r2SCAN+rVV10 with HSE06 band edges predicts that Fm-3m CaF2(110) on P4/nmm Ba2OTe(001) has a valence offset (film less substrate) of -5.05 eV and a conduction offset (film less substrate) of 2.03 eV. HSE06 with spin–orbit coupling predicts that an In$_{0.0625}$Ga$_{0.9375}$As$_{0.6875}$P$_{0.3125}$/InAlP (18.75% In) heterostructure, (001) orientation, at the in-plane lattice constant of GaAs has an electron barrier from the first layer into the second of -0.207 eV, a hole barrier from the first layer into the second of 0.771 eV, a calculated first layer's gap of 1.47 eV and a calculated second layer's gap of 2.04 eV. r2SCAN+rVV10 with HSE06 band edges predicts that the hexagonal GaN(11$\bar{2}$0)/CdCN$_2$(11$\bar{2}$0) interface, fit 3 has a valence offset (film less substrate) of -0.392 eV and a conduction offset (film less substrate) of -0.790 eV. r2SCAN+rVV10 with HSE06 band edges gives I-4 Zr3Te(110) on Fm-3m Rb2O(110) (remark: this method failed a lab check: a barrier's change between two metals on one substrate) an electron barrier of 0.238 eV and a hole barrier of 2.51 eV. r2SCAN+rVV10 gives R-3m BaTiF6(01-12) on R-3m Sr2NI(10-14) a work of separation of 0.775 J/m², a shortest distance across of 1.79 Å and an interface dipole of 0.556 eV. r2SCAN+rVV10 gives Au(100) grown on Cu$_2$ZnSiTe$_4$(001) (remark: this method failed a lab check: work of separation) a work of separation of 1.21 J/m². r2SCAN+rVV10 predicts that HfTe$_3$(001) grown on SnF$_4$(001) has a shortest distance across of 3.22 Å and an interface dipole of -2.20 eV. r2SCAN+rVV10 with HSE06 band edges predicts that the hexagonal BN(0001)/Zn$_2$SnO$_4$(001) [spinel (100)] interface has a valence offset (film less substrate) of 0.572 eV and a conduction offset (film less substrate) of 3.27 eV. r2SCAN+rVV10 with HSE06 band edges gives the SiGe(110)/SnO$_2$(110) interface a valence offset (film less substrate) of 3.18 eV and a conduction offset (film less substrate) of 1.33 eV. a dielectric-dependent hybrid with spin–orbit coupling gives a CaSnO$_3$/PbTiO$_3$ heterostructure, (001) orientation, at the in-plane lattice constant of K$_{0.5}$Ag$_{0.5}$NbO$_3$ a hole barrier from the first layer into the second of -1.86 eV, a calculated first layer's gap of 4.95 eV and a calculated second layer's gap of 2.42 eV. r²SCAN gives the a-Al$_2$O$_3$–Pt$_3$Nb interface (remark: a learned potential made the glass; this method failed a lab check: effective work function on HfO₂) an effective work function of 4.90 eV. r2SCAN+rVV10 predicts that AuSn(10$\bar{1}$1) grown on CuInTe$_2$(001) has a shortest distance across of 2.65 Å and an interface dipole of -0.897 eV. r²SCAN predicts that Ti$_3$ZrPb$_4$O$_{12}$ (I4mm) has a volume of 13.4 Å³ per atom. GGA-PBEsol gives the (110) surface of ErOs (Pm-3m) a work function of 2.88 eV. r2SCAN+rVV10 with HSE06 band edges predicts that the Ag$_2$SiS$_3$(001)/BeS(100) interface has a valence offset (film less substrate) of 0.0615 eV and a conduction offset (film less substrate) of -1.51 eV. r2SCAN+rVV10 with HSE06 band edges gives Tl(10$\bar{1}$0)/ML SnSe (remark: this method failed a lab check: a barrier's change between two contacts, against spectra) an electron barrier of 0.503 eV and a hole barrier of 1.04 eV. r2SCAN+rVV10 gives Ti(10$\bar{1}$0) grown on PbClF(001) a shortest distance across of 2.40 Å and an interface dipole of -1.21 eV. r2SCAN+rVV10 with HSE06 band edges gives the InF$_3$(10$\bar{1}$4)/ZnP$_2$(001) interface a valence offset (film less substrate) of -4.51 eV and a conduction offset (film less substrate) of -0.198 eV. r2SCAN+rVV10 predicts that Rh(100)/ML WSi$_2$N$_4$ has a unrelaxed work of separation of 0.593 J/m², a spacing of 2.77 Å, a work function of the contact of 5.20 eV and a change of vacuum level on adding the sheet of -1.31 eV. r2SCAN+rVV10 with HSE06 band edges predicts that MgSb$_2$O$_6$(001) covered by TiN(100) (remark: this method failed a lab check: a barrier's change between two metals on one substrate) has an electron barrier of 0.0186 eV and a hole barrier of 3.25 eV. HSE06 with spin–orbit coupling gives a SiSn (12.5% Sn)/Si heterostructure, (001) orientation, at the in-plane lattice constant of Si$_{0.71875}$Ge$_{0.28125}$ an electron barrier from the first layer into the second of -0.144 eV, a hole barrier from the first layer into the second of 0.347 eV, a calculated first layer's gap of 0.736 eV and a calculated second layer's gap of 0.940 eV. r2SCAN+rVV10 predicts that CdBr$_2$(0001) [4H polytype] grown on SmSI(0001) has a work of separation of 0.160 J/m², a shortest distance across of 3.74 Å and an interface dipole of 0.00819 eV. r2SCAN+rVV10 predicts that hexagonal CdS(11$\bar{2}$0) grown on ScAlN$_2$(010) [wurtzite (10-10)], fit 2 has a work of separation of 1.34 J/m², a shortest distance across of 2.14 Å and an interface dipole of 1.85 eV. r2SCAN+rVV10 with HSE06 band edges predicts that the CdTe(110)/CdCl$_2$(0001) interface has a valence offset (film less substrate) of 3.34 eV and a conduction offset (film less substrate) of -0.228 eV. r2SCAN+rVV10 predicts that ZnO(10$\bar{1}$0) grown on CdP$_2$(100), fit 3 has a work of separation of 1.23 J/m², a shortest distance across of 2.21 Å and an interface dipole of 0.246 eV. dielectric-dependent PBE0 gives amorphous Si0.8Ti0.2O2 on GaN (remark: a learned potential made the glass) a calculated insulator gap of 7.76 eV. HSE06 with spin–orbit coupling predicts that an InGaSb (37.5% In)/AlSb heterostructure, (001) orientation, at the in-plane lattice constant of In$_{0.125}$Al$_{0.875}$Sb has an electron barrier from the first layer into the second of 0.683 eV, a hole barrier from the first layer into the second of 0.497 eV, a calculated first layer's gap of 0.283 eV and a calculated second layer's gap of 1.46 eV. r2SCAN+rVV10 gives Cu(110) grown on ZnSnF$_6$(01$\bar{1}$2), fit 2 a shortest distance across of 2.00 Å and an interface dipole of -1.25 eV. r2SCAN+rVV10 gives Cu(111) deposited on paratellurite-type TeO$_2$(101) (remark: this method failed a lab check: a work of adhesion's change between two substrates) a work of separation of 0.780 J/m², a work of adhesion (at most twice the metal's surface energy) of 0.780 J/m² and a contact angle of 125 degrees. r2SCAN+rVV10 with HSE06 band edges predicts that the CuBr(110)/CuAlSe$_2$(110) interface has a valence offset (film less substrate) of -0.0306 eV and a conduction offset (film less substrate) of -0.153 eV. r2SCAN+rVV10 predicts that AlSb(110) grown on SnS(100) has a work of separation of 0.370 J/m², a shortest distance across of 2.24 Å and an interface dipole of 1.24 eV. an optimally tuned hybrid (PBE-based) predicts that MgZnIn2N2S2 (Pca21) has a tuned share of exact exchange at short range of 34.5 % and a spread of the Wannier function that it's tuned on of 1.87 Å².